DFT results

formula  space group  case  method  result
MgCd3S3Se  P3m1  (11-20) surface, 8.3 Å film  DFT-HSE06  E_surf 0.37 J/m²
LiLaC2O6  C2/c  neutral Li-on-La antisite, simulation box of 40 atoms  PBEsol+D3(BJ)  total magnetic moment per cell 2 μ_B; maximum local spin moment 0.228 μ_B